Simulation summary

Crystal & Symmetry & Theory & Electron effective mass m* [m₀] \\
\hline
Cs₂U(BO₃)₂ & R3̄m, No. 166 & r2SCAN+U & 2.70 \\